Compound, Symmetry, Method, net magnetization [μ_B/atom]
Na6Fe2O5, "P4_2/mnm, no. 136", r2SCAN, 0.00
ordered Mn5Ge1.5Si1.5, "P-62m, no. 189", PBE, 1.56